Cr3Si-type Mo₃Os, Pt substitutional on Os, 1 in 8 | DFT-PBEsol | N(E) within ~0.4 eV of E_F: 0.969 states/eV per atom